Relaxed structures from a DFT study of interstitial In near the interface of amorphous HfO2 on amorphous In3GaZn2O8

They can include metastable forms and reference structures, such as a clean host or a free molecule. Learned potentials proposed many of the starting structures, and made any amorphous part.

A periodic cell (Ga20Hf80In61O320Zn40, charge +1), relaxed in HSE06:
521
Lattice="11 11 0 -11 11 0 0 0 26.6804" pbc="T T T"
O 4.343 5.785 0.325
In 1.718 9.248 0.265
O 4.348 16.778 0.327
In 1.723 20.245 0.276
O -5.951 11.023 0.537
O 5.054 11.029 0.527
Ga 0.836 4.075 0.748
O -7.517 8.287 0.725
O 3.475 8.289 0.716
Ga 0.832 15.079 0.755
In -1.352 1.824 0.949
O -0.483 5.397 0.913
O -0.491 16.395 0.917
In -1.36 12.824 0.958
O 0.409 7.789 1.119
Zn -5.935 12.886 1.099
Zn 5.069 12.887 1.101
O 0.415 18.783 1.12
O -3.971 5.312 1.426
Zn -4.093 7.402 1.425
Zn 6.912 7.406 1.421
O -3.969 16.315 1.429
O -3.565 9.664 1.471
O 7.443 9.668 1.468
O -2.138 7.355 1.569
O -2.135 18.361 1.577
In -1.385 9.399 1.792
In -1.369 20.401 1.796
O 0.603 2.592 1.907
O 0.701 10.216 1.901
In 1.903 11.944 1.938
O 0.604 13.593 1.916
O 0.717 21.204 1.92
O 1.943 5.06 1.969
In -6.153 9.518 1.968
In 4.85 9.523 1.953
In -9.103 11.939 1.953
O 1.943 16.066 1.968
In 3.658 6.528 2.101
In 3.668 17.524 2.104
In -2.102 5.277 2.336
Zn -3.783 11.413 2.285
Zn 7.225 11.412 2.286
In -2.1 16.271 2.345
Ga 0.734 6.458 2.394
O -7.442 13.155 2.424
O 3.564 13.155 2.43
Zn -5.058 15.132 2.439
Zn 5.937 15.133 2.438
Ga 0.74 17.463 2.406
O -1.764 11.412 2.485
O 9.251 11.413 2.474
O -4.566 13.281 2.521
O 6.451 13.287 2.497
O 5.376 7.632 2.749
O -1.82 3.219 2.763
O -5.617 7.627 2.767
O -1.831 14.208 2.766
O 3.115 10.411 2.922
O -7.884 10.409 2.954
Zn 3.024 3.817 3.273
O 2.116 7.356 3.265
Zn 3.023 14.819 3.267
O 2.131 18.35 3.275
O 4.602 5.039 3.434
O 4.607 16.037 3.447
O -5.224 10.702 3.549
O 5.772 10.711 3.539
O -0.494 5.951 3.655
In 1.531 9.251 3.69
O -0.504 16.976 3.655
In 1.557 20.236 3.74
Zn 4.214 11.849 3.84
Zn -6.766 11.864 3.827
O -0.748 9.094 3.882
Zn 7.779 13.431 3.94
O -0.72 20.107 3.895
In -0.003 3.389 3.989
Zn -3.231 13.427 3.967
In 0.001 14.349 3.992
O -3.09 5.633 4.23
O -3.108 16.631 4.225
O 0.663 1.312 4.303
O 0.654 12.281 4.306
In -1.062 11.113 4.526
In 9.961 11.127 4.517
In 5.756 6.587 4.635
In -5.234 6.572 4.662
In -1.764 7.384 4.669
In -1.772 18.396 4.651
O 1.853 3.968 4.774
O 1.848 14.977 4.759
O -3.727 8.084 4.89
O 7.268 8.098 4.855
O -2.995 11.67 4.947
O 8.022 11.674 4.913
In -4.379 9.926 5.319
In 6.625 9.938 5.306
O -7.521 12.35 5.479
O 3.47 12.327 5.499
O 7.079 14.082 5.65
O -1.199 14.679 5.628
O -1.193 3.675 5.651
O 3.825 6.91 5.671
O 1.845 9.296 5.736
O -3.933 14.089 5.679
O 3.853 17.882 5.732
Ga -2.901 4.647 5.832
O -9.142 9.18 5.803
Ga -2.916 15.654 5.828
In 2.593 5.272 6.208
In 1.522 12.141 6.245
In -9.471 12.228 6.24
In 2.609 16.235 6.215
O -4.68 5.466 6.325
O -6.275 9.712 6.334
O 4.737 9.71 6.319
O -4.705 16.505 6.314
O -1.078 7.909 6.542
Ga 3.347 8.472 6.512
O -0.35 11.02 6.532
O 10.686 11.046 6.53
O -1.133 18.95 6.531
Ga -7.616 8.432 6.592
Zn -5.502 14.59 6.847
Zn 5.507 14.565 6.829
Ga -6.747 11.425 6.879
Ga 4.248 11.405 6.902
In 7.643 12.429 6.907
Zn 0.328 9.163 6.976
In -3.391 12.408 6.95
Zn 0.294 20.174 6.967
O -3.583 10.348 7.199
O 7.464 10.369 7.167
O -2.203 5.321 7.445
O 5.582 12.549 7.387
O -5.444 12.582 7.408
O -2.201 16.325 7.413
O 3.829 4.259 7.473
O 1.015 5.506 7.478
O 3.829 15.191 7.468
O 1.02 16.517 7.464
In -0.44 14.979 7.639
In -0.446 3.982 7.674
O 0.84 2.282 7.934
Ga -1.832 7.056 7.94
O -8.28 11.341 7.86
O 2.721 11.296 7.898
O 0.837 13.261 7.908
Ga -1.897 18.062 7.901
O -1.934 2.28 8.084
Zn -4.509 5.983 8.138
O -1.932 13.3 8.056
Zn -4.697 17.098 8.099
O 2.816 8.11 8.246
O -8.033 8.08 8.401
In -0.695 11.56 8.561
In 10.329 11.565 8.573
O -3.442 7.551 8.729
O 7.489 7.599 8.681
O 6.361 14.997 8.783
O -4.664 15.125 8.799
O 0.485 9.742 8.87
O 0.542 20.737 8.868
Zn 1.476 6.71 8.969
Zn 1.4 17.675 8.984
In -3.982 9.658 9.085
In 7.049 9.77 9.071
O -0.642 18.027 9.241
O -0.575 7.002 9.294
Zn -5.598 12.306 9.435
Zn 5.425 12.323 9.396
Zn 2.119 12.93 9.351
Zn -8.894 13.021 9.393
In 4.306 4.476 9.51
In 2.627 9.802 9.514
In -8.344 9.919 9.459
In 4.337 15.411 9.499
O -6.059 10.381 9.568
O 4.979 10.391 9.558
O -5.658 6.335 9.728
O -1.96 10.009 9.728
O 9.091 10.028 9.704
O 7.287 12.122 9.749
O -3.723 12.165 9.689
In -2.996 14.345 9.677
O -1.009 15.273 9.749
In -2.978 3.286 9.758
O -0.989 4.213 9.794
O 5.217 6.462 9.757
O 3.987 13.429 9.896
O -7.011 13.481 9.894
O 2.659 5.618 10.245
O 2.701 16.615 10.188
Ga -0.493 8.78 10.256
Ga -0.463 19.781 10.253
O -0.561 1.189 10.526
O -0.566 12.18 10.504
In -7.216 7.319 10.634
O 1.371 7.995 10.718
O 2.296 11.448 10.737
O -8.685 11.496 10.736
O 1.254 18.848 10.728
Ga -1.224 5.879 10.773
In 6.965 7.131 10.813
Ga -1.201 16.928 10.753
In -4.022 7.018 11.013
In 3.717 7.202 11.089
O -4.448 9.021 11.096
O 6.671 9.131 11.13
O 1.636 13.978 11.145
O 1.632 2.971 11.195
O -3.017 5.232 11.168
In -2.469 11.531 11.232
O -3.005 16.399 11.237
O -1.86 7.628 11.305
In 8.569 11.517 11.274
O -1.825 18.702 11.301
O -7.521 9.112 11.497
Ga 5.16 10.142 11.516
In -0.388 14.052 11.529
In -0.406 3.017 11.601
O 3.58 9.163 11.556
Ga -5.899 10.103 11.563
O -2.467 13.72 11.598
O -2.511 2.653 11.768
Zn -10.216 11.38 11.878
Zn 0.733 11.367 11.85
In -7.43 12.912 11.937
In 3.531 12.907 11.931
In 2.025 4.775 12.114
O -0.2 9.645 12.062
O 4.004 15.028 12.129
In 2.039 15.804 12.052
O -0.129 16.23 12.132
O -0.14 20.671 12.068
O -0.146 5.215 12.166
O -5.595 11.867 12.183
O 5.405 11.872 12.248
O -6.962 15.034 12.167
O -5.778 6.768 12.439
O 5.378 6.769 12.486
In 1.31 8.303 12.789
In 1.343 19.275 12.767
Zn -2.978 4.181 12.9
O -2.931 10.583 13.007
In -1.901 8.72 13.079
O 8.102 10.617 13.057
O -0.255 12.492 13.149
In -1.849 19.767 13.078
O -0.189 1.512 13.165
O 2.601 6.573 13.172
Ga 4.943 16.119 13.223
Zn -3.026 16.592 13.189
Ga 4.925 5.142 13.264
O 2.187 17.421 13.443
O 2.572 11.966 13.548
O -5.83 9.842 13.601
O -8.404 11.993 13.562
In -3.039 13.736 13.621
O 5.247 9.83 13.689
O 6.361 15.128 13.783
O -4.481 15.399 13.811
O -0.318 7.472 13.857
Zn -5.21 8.015 13.913
O 1.198 14.853 13.922
O -0.356 18.502 13.895
O 1.214 3.92 13.952
O -3.349 7.61 13.992
Zn 5.871 8.012 13.955
O -3.25 18.433 13.973
Hf -4.594 11.375 14.238
Hf 6.347 11.423 14.22
Zn 3.38 10.35 14.314
Zn -7.625 10.358 14.34
O -1.777 15.511 14.318
O -1.817 4.554 14.408
Hf -0.053 5.555 14.368
Hf 0.115 16.584 14.356
O -8.759 8.758 14.643
O 2.241 8.754 14.639
Hf 1.185 2.026 14.695
Zn 9.782 11.734 14.712
Hf 1.14 12.985 14.675
Zn -1.24 11.612 14.751
O 4.309 5.292 15.017
O 4.308 16.324 14.975
O 5.188 12.93 15.088
O -5.775 12.99 15.108
Hf 3.116 7.005 15.356
O -10.527 10.949 15.395
O 0.482 10.907 15.392
O 8.058 11.484 15.384
Hf 3.09 17.974 15.374
Zn -2.768 6.713 15.547
O -2.926 11.214 15.502
O -0.554 2.441 15.682
O -6.134 7.981 15.65
O 4.912 7.959 15.66
O -0.62 13.392 15.664
Zn -2.645 17.794 15.709
O 1.466 5.913 15.81
Hf -5.216 14.943 15.82
Hf 5.785 14.918 15.753
O 1.512 16.813 15.936
O -1.026 5.95 16.233
O -5.229 10.778 16.169
O 5.856 10.782 16.188
O 2.415 13.345 16.227
O -8.527 13.419 16.226
O -0.968 16.915 16.196
O 3.126 10.703 16.276
O -7.917 10.751 16.289
Hf -1.766 3.861 16.437
O -4.081 5.455 16.387
O -3.503 13.82 16.387
O 7.452 13.824 16.385
O -4.048 16.478 16.424
Hf -1.707 14.878 16.482
Hf -9.639 9.748 16.679
Hf 1.38 9.73 16.702
Hf -6.672 12.237 16.83
Hf 4.316 12.225 16.84
O -3.366 7.952 17.044
O 7.644 8.02 17.025
O 2.475 7.838 17.245
Hf -5.206 8.94 17.174
Hf 5.783 8.957 17.201
Hf -3.208 11.931 17.349
Hf 7.762 11.943 17.319
O 4.608 14.414 17.32
O 2.445 18.837 17.264
O -0.214 8.294 17.385
O -6.323 14.451 17.378
O -0.241 19.284 17.388
O 0.124 4.136 17.597
Hf 0.616 6.411 17.63
O 0.129 15.105 17.619
O -1.518 10.71 17.718
O 9.449 10.713 17.677
Hf 0.654 17.435 17.694
Hf 2.001 3.336 17.914
Hf 2.026 14.329 17.901
O -1.772 2.109 18.239
O -2.375 4.68 18.211
O -2.357 15.683 18.229
Hf -3.931 6.037 18.344
Hf -1.967 8.826 18.344
O -5.067 12.286 18.314
O 5.925 12.292 18.317
O -1.747 13.109 18.259
O -5.703 7.404 18.416
O 5.322 7.404 18.439
Hf -3.942 17.028 18.395
Hf -1.97 19.845 18.368
O -6.515 9.895 18.524
O 4.482 9.905 18.534
O -3.792 10.042 18.502
O 7.197 10.041 18.53
O -9.729 10.686 18.474
O 1.297 10.684 18.484
O 2.17 5.203 18.7
O -7.642 12.911 18.672
O 3.359 12.898 18.678
O 2.175 16.187 18.742
O 0.888 2.151 19.118
O 0.91 13.153 19.14
Hf -0.525 0.594 19.231
Hf -0.502 11.586 19.252
O 5.961 15.822 19.311
Hf -0.961 3.704 19.434
Hf -7.373 8.159 19.408
Hf 3.632 8.163 19.433
Hf 5.23 14.012 19.446
O -5.006 15.809 19.384
O -0.317 5.906 19.503
O -2.665 7.211 19.495
Hf -5.762 13.99 19.471
Hf -0.941 14.692 19.465
O -0.315 16.885 19.525
O -2.657 18.209 19.497
O 1.53 7.746 19.768
O 1.503 18.73 19.75
O -0.975 9.487 20.006
Hf -5.116 10.696 20.022
Hf 5.888 10.71 20.041
O -0.989 20.517 20.009
Hf -8.509 11.693 20.084
Hf 2.5 11.697 20.101
O -4.171 13.432 20.52
O 6.818 13.461 20.508
Hf 1.531 5.802 20.634
O -1.174 1.969 20.701
O -2.294 4.528 20.727
O 3.641 6.553 20.656
O -8.29 9.733 20.744
O -6.489 12.044 20.718
O 4.512 12.052 20.729
O -1.164 12.958 20.722
O -2.291 15.517 20.743
Hf 1.534 16.792 20.66
O 3.627 17.576 20.672
O 2.723 9.736 20.762
O -5.942 9.031 20.903
O 5.066 9.034 20.913
O 0.485 4.013 21.024
O -10.367 11.21 20.999
O 0.642 11.201 21.016
Hf -1.7 6.367 21.136
O 0.485 15.009 21.058
Hf 0.709 9.09 21.202
O -6.697 14.689 21.167
O 4.3 14.702 21.156
Hf -1.697 17.357 21.155
Hf 0.707 20.094 21.197
O -3.687 10.628 21.371
O 7.312 10.647 21.392
O -8.699 12.938 21.713
O 2.304 12.941 21.729
O 0.111 6.996 21.88
O 0.111 17.997 21.889
Hf -3.519 14.493 22.004
Hf 7.489 14.5 21.997
Hf 0.318 2.166 22.077
O -2.955 7.623 22.103
Hf 0.325 13.159 22.097
O -2.958 18.622 22.101
Hf 4.396 5.498 22.243
Hf 4.398 16.503 22.241
O -4.585 5.221 22.39
O -4.586 16.216 22.404
O 2.26 5.647 22.532
Hf -7.099 9.148 22.605
Hf 3.902 9.156 22.616
O 2.263 16.648 22.553
Hf -2.788 9.537 22.667
Hf 8.214 9.536 22.67
Hf -6.849 13.151 22.663
Hf 4.158 13.163 22.661
O 1.967 8.573 22.833
O -0.773 9.413 22.804
O 1.964 19.576 22.824
O -0.77 20.412 22.798
O -2.136 5.373 23.075
O -6.789 11.042 23.123
O 4.214 11.052 23.127
O -2.131 16.38 23.086
O -2.1 2.627 23.274
O -6.203 7.385 23.277
O 4.795 7.384 23.275
O -4.808 13.364 23.265
O 6.2 13.37 23.258
O -2.111 13.633 23.286
O 4.035 4.053 23.644
O 4.043 15.058 23.642
O 0.599 0.691 23.719
O 0.602 11.687 23.73
O 0.43 3.261 23.814
Hf -3.725 6.594 23.804
Hf 1.355 6.874 23.824
O 0.426 14.258 23.83
Hf -3.726 17.595 23.809
Hf 1.355 17.882 23.837
O -3.711 8.655 24.267
O 7.293 8.654 24.269
O -2.381 10.926 24.251
O 8.627 10.921 24.25
Hf -1.278 4.224 24.548
O -7.79 12.825 24.564
O 3.215 12.839 24.569
Hf -1.281 15.223 24.559
Hf -0.485 10.258 24.694
Hf -3.465 12.711 24.684
Hf 7.544 12.71 24.672
Hf -0.477 21.257 24.691
O -0.059 5.92 24.908
O -7.249 9.21 24.851
O 3.756 9.219 24.851
O -4.861 11.202 24.949
O 6.147 11.203 24.941
O -0.06 16.921 24.914
O -5.235 5.815 25
O 5.763 5.817 25.003
O 2.817 6.318 25.043
O 2.815 17.318 25.055
O 0.593 8.515 25.244
O 0.602 19.517 25.246
Hf 1.174 1.91 25.258
Hf -6.869 11.122 25.273
Hf 4.138 11.134 25.27
Hf 1.174 12.908 25.27
O -2.959 3.517 25.479
O -2.573 6.255 25.482
O -2.959 14.515 25.494
O -2.577 17.254 25.491
Hf 3.854 4.349 25.609
Hf -6.5 7.401 25.592
Hf 4.497 7.406 25.592
Hf 3.85 15.344 25.609
Hf -3.698 9.899 26.078
Hf 7.309 9.904 26.078
O -0.14 0.576 26.195
O -0.403 3.129 26.202
O -1.695 9.159 26.217
O -0.146 11.577 26.201
O -0.404 14.127 26.214
O -1.688 20.158 26.217
O 2.166 3.522 26.273
Zn -4.238 4.693 26.303
O 2.164 14.52 26.284
Zn -4.236 15.7 26.307
Hf -0.963 7.12 26.36
O -5.728 14.196 26.403
O 5.27 14.195 26.401
Hf -0.965 18.119 26.367
O -8.614 11.297 26.516
O 2.385 11.303 26.51
O -4.949 8.309 26.557
O 6.05 8.317 26.557
O -3.046 11.968 26.637
O 7.962 11.971 26.627
